{"formula": "MgCr3VTe8", "sg": "#160", "xc": "GGA-PBEsol", "D(E) averaged from about 0.4 eV below to about 0.4 eV above E_F [states/eV per atom]": 0.415, "electron spin polarization in an energy window around E_F [%]": 26.44, "maximum site-projected spin moment [μ_B]": 2.836}
{"formula": "CO2", "sg": "#60", "case": "under 1.5 GPa", "xc": "DFT-LDA", "directionally averaged hole effective mass (harmonic mean) [m0]": 2.276}
{"formula": "Si6H16O4P2", "sg": "#2", "xc": "SevenNet-0+D3(BJ) (machine-learned potential)", "remark": "doubtful: it relaxed to a cell whose proportions differ from the given one's by over 8%", "bulk modulus B_0 [GPa]": 9}
{"formula": "La12Zn3Al", "sg": "#123", "xc": "GGA-PBEsol", "remark": "without LO-TO splitting", "top zone-centre optical mode [1/cm]": 177}
{"formula": "Ti2Co4InAl", "sg": "#123", "xc": "MACE-MPA-0 (machine-learned potential)", "formation energy [eV atom⁻¹]": -0.35}
{"formula": "CoPdAs", "sg": "Pnma", "xc": "DFT-LDA", "D(E) averaged from about 0.4 eV below to about 0.4 eV above E_F [states/eV per atom]": 0.504, "shear modulus (VRH average) [GPa]": 65.97, "polycrystalline Young's modulus (Hill) [GPa]": 179.3, "energy difference ΔE with respect to the P4/nmm phase [meV atom⁻¹]": 30.80, "Voigt-Reuss-Hill Poisson ratio ν_VRH": 0.359, "polycrystalline longitudinal sound velocity [km/s]": 5.381}
{"formula": "Zr2BiAs", "sg": "R-3m", "xc": "r²SCAN", "D(E) averaged from about 0.2 eV below to about 0.2 eV above E_F [states/eV per atom]": 0.443, "mean magnitude of the group velocity on the Fermi surface [10⁵ m/s]": 3.921, "shear modulus (VRH average) [GPa]": 53.19, "polycrystalline Young's modulus (Hill) [GPa]": 135.8, "elastic stiffness constant C11 [GPa]": 162.5, "elastic stiffness constant C12 [GPa]": 57.02}
{"formula": "SrAgSb", "sg": "#187", "case": "lattice fixed to that of BaAgSb", "xc": "WC", "D(E) averaged from about 0.2 eV below to about 0.2 eV above E_F [states/eV per atom]": 0.165}
{"formula": "Ba6ZrO8", "sg": "Fm-3m", "case": "+4.5% shear strain between [110] and [001]", "xc": "GGA-PBEsol", "E_strain [meV atom⁻¹]": 5.186, "shear stress τ [GPa]": 1.820}
{"formula": "PuZn2", "sg": "#227", "xc": "PBEsol+SOC", "D(E) averaged from about 0.2 eV below to about 0.2 eV above E_F [states/eV per atom]": 1.736, "maximum site-projected spin moment [μ_B]": 4.757, "largest single-atom μ_orb (magnitude) [μ_B]": 2.096}
{"formula": "Ni2CoTaO6", "sg": "#146", "xc": "SevenNet-l3i5 (machine-learned potential)", "V/N [Å³/atom]": 10.7}
{"formula": "NbW2Ge2Si4", "sg": "Fmm2", "xc": "r²SCAN", "unit-cell parameter a [angstrom]": 4.631, "b-axis length [angstrom]": 8.036, "unit-cell edge length c [angstrom]": 13.87, "ρ_calc [g/cc]": 9.244, "mean distance to the closest neighbouring atom [angstrom]": 2.639, "shortest Si–neighbor distance in the first coordination shell [angstrom]": 2.620}